Computed values

* AgNaSiTe$_4$Zn (space group No. 82): HISS wavenumber of the lowest-lying optical phonon at the Brillouin zone centre (negative if imaginary) 28.41 cm⁻¹
* PtNiSi4 (space group R-3m): PBEsol wavenumber of the lowest-lying optical phonon at the Brillouin zone centre (negative if imaginary) 75.06 cm⁻¹, phonon-limited basal-plane resistivity at room temperature 17.17 uOhm cm, c-axis resistivity due to electron-phonon scattering at room temperature 21.44 uOhm cm, e-ph coupling constant 0.416, electronic mean free path at room temperature 8.427 nm
* Ba$_2$IrO$_6$ (space group No. 225): LDA (remark: doubtful: it includes the strain energy of another functional's geometry) heat of formation -2.05 eV atom⁻¹
* RaN2 (space group C2/c): HSEsol average volume per atom 19.4 Å³ per atom
* AlGaSe3 (space group Cc): PBEsol relative permittivity ε$_r$ (electronic contribution, averaged over directions) 5.800, n$_{avg}$ (long-wavelength limit, mean over directions) 2.408
* MgV2Rh3 (space group P4/mmm): PET-OMat-S (machine-learned potential) average volume per atom 14.3 Å³ per atom
* Ba$_2$H$_3$In$_3$Sn$_3$Sr (space group No. 146): PBE0+SOC average volume per atom 26.0 Å³ per atom
* N$_2$O$_3$Zr$_3$ (space group No. 63): B3PW91 theoretical direct band gap 4.541 eV
* Ga$_3$In$_4$N$_7$ (space group No. 160): PET-OMAD-S (machine-learned potential) (remark: without LO-TO splitting) highest phonon wavenumber at q = 0 (without LO–TO splitting) 667 cm⁻¹
* AgInMg$_2$Se$_4$ (space group No. 121), at 1 GPa: r2SCAN0 theoretical direct band gap 3.173 eV
* Mg2Hg2Se3Te (space group P3m1): r2SCAN heat of formation -0.76 eV atom⁻¹
* Hf3TiZn4 (space group Im-3m): PBEsol+SOC (remark: doubtful: it includes the strain energy of another functional's geometry) alloy formation enthalpy from the P4/mmm parent compounds TiZn and HfZn 12.65 meV per atom
* CN$_3$Zr$_4$ (space group No. 47): r2SCAN-L heat of formation -1.70 eV atom⁻¹
* GaHfPd (space group No. 187): PET-OMat-S (machine-learned potential) (remark: without LO-TO splitting) highest phonon wavenumber at q = 0 (without LO–TO splitting) 219 cm⁻¹
* Nb6TeSe (space group Pm-3): r2SCAN average DOS within approximately ±0.4 eV of the Fermi level 0.530 states/eV per atom, G$_{Hill}$ 85.56 GPa, polycrystalline Young's modulus (Hill) 220.5 GPa, highest Γ-point phonon frequency of the simulation cell 266.3 cm⁻¹, alloy formation enthalpy from the Pm-3n parent compounds Nb$_3$Te and Nb$_3$Se 18.43 meV per atom, Hill-averaged Poisson ratio 0.289
* HgTe (space group No. 216): r2SCAN lattice parameter along the a axis 6.574 Å, ρ$_{calc}$ 7.673 g/cc, mean nearest-neighbour (NN) spacing 2.847 Å, average distance from Hg to its 4 nearest neighbors 2.847 Å [observed: a = 6.453 Å (zincblende, 300 K), density 8.17 g/cm³]